Calculated properties

SrMgPd2 [R-3m] was studied in r²SCAN+SOC, where its calculated band gap equals 0.00 eV.
MgBi2F12 [P-1] was studied in rVV10, where its B0 equals 24 GPa.
Within GGA-PBEsol, SrMg2InAl [I4mm] is found to have a formation energy of -0.22 eV atom⁻¹.
MgIn3 [Pm-3m] was studied in r²SCAN, where its λe-ph equals 0.573 and its electronic MFP λe (T = 300 K) equals 12.29 nm.
LuScTi4Co6 [I4/mmm] was studied in MACE-MPA-0 (machine-learned potential) (remark: without LO-TO splitting), where its highest-frequency Γ mode without LO–TO splitting equals 279 1/cm.
Within DFT-LDA, Rh7In [Fm-3m] is found to have a B0 of 281 GPa.
Ba4PI4Br [C2/m] (-0.8% biaxial strain in the (100) plane) was studied in r²SCAN, where its longest I bond length in the first coordination shell equals 3.630 Å and its lattice strain Δd/d0 of the (100) planes equals 0.276 %.
Within GGA-PBEsol, B2AsSb [P-4m2] (-1.5% uniaxial strain along [001]) is found to have an energy relative to the unstrained structure of 2.225 meV atom⁻¹ and a σ (uniaxial, tension positive) of -2.966 GPa.